First-principles data

Formula	Symmetry	Case	Method	Remark	Workfunction [eV]
MnAl4 intermetallic	-	(110) thin film, ~9 Å thick ({210} of the parent cubic lattice), outermost Al replaced by Ga	DFT-r2SCAN	doubtful	4.53
Pt2CuIn4 intermetallic	No. 166	(11-20) surface plane, 6.4 Å thick layer	DFT-HSE06	-	4.28
WRh intermetallic	-	(110) thin film, roughly 8 Å in thickness, corresponding to a {100} face of the cubic parent	rMGGAC	-	4.56
NbPd	P4/mmm	(110) surface, 5.9 Å film	TASK	-	3.90